Computed values

r2SCAN gives La2Ir4AuGe3 in P-4m2 a field gradient Vzz (La) of 4.77 ×10²¹ V/m², a field gradient's asymmetry (La) of 0.27, a quadrupole coupling size (La) of 23.8 MHz and a highest NQR line (La) of 5.06 MHz. r2SCAN gives Sc<sub>3</sub>Bi intermetallic in I4/mmm a field gradient Vzz (Bi) of 21.1 ×10²¹ V/m², a field gradient's asymmetry (Bi) of 0.00, a quadrupole coupling size (Bi) of 215 MHz and a highest NQR line (Bi) of 35.8 MHz. r2SCAN predicts that CrNiAs (chromium nickel arsenide) in P-62m has a field gradient Vzz (Cr) of 1.07 ×10²¹ V/m², a field gradient's asymmetry (Cr) of 0.56, a quadrupole coupling size (Cr) of 3.89 MHz, a highest NQR line (Cr) of 2.04 MHz, a field gradient Vzz (Ni) of 0.94 ×10²¹ V/m² and a field gradient's asymmetry (Ni) of 0.13. r2SCAN gives CaPd<sub>2</sub>Sb<sub>2</sub> (calcium palladium antimonide) in I4/mmm a field gradient Vzz (Ca) of -0.30 ×10²¹ V/m², a field gradient's asymmetry (Ca) of 0.00, a quadrupole coupling size (Ca) of 0.296 MHz, a highest NQR line (Ca) of 0.063 MHz, a field gradient Vzz (Pd) of 0.93 ×10²¹ V/m² and a field gradient's asymmetry (Pd) of 0.00.